We ran r²SCAN on HSE06 geometries on an arsenic-on-gallium antisite next to a gallium vacancy in GaAs (charge 0, spin 1/2, about C1 symmetry, nucleus: As with 4 Ga at 2.46 to 2.48 Å, 4.06 Å from the atom with the most spin) (remark: probably depends on the cell's size) and found that its CQ(⁷⁵As) is 20.8 MHz and its spin density integrated over the atom's Voronoi cell is 0.042 electrons.